Computed values

* oxygen adlayer on an Os(0001) slab strained by +5%: PET-MAD (a learned potential) O adatom adsorption energy (1/4 ML) -3.93 eV, energy of adsorption of additional oxygen from 1/4 up to 1/2 monolayer coverage -3.38 eV, differential O chemisorption energy (1/2 → 1 ML) -2.75 eV, perpendicular O vibrational frequency at 1/4 ML 474 cm^-1
* O$_{ads}$ on (0001)-oriented Ti: HSE06 (free layers: 2, k points: 12, layers: 4, vacuum ang: 18) O adatom adsorption energy (1/4 ML) -6.40 eV, energy of adsorption of additional oxygen from 1/4 up to 1/2 monolayer coverage -6.09 eV, work-function change Δφ at 1/4 monolayer -0.35 eV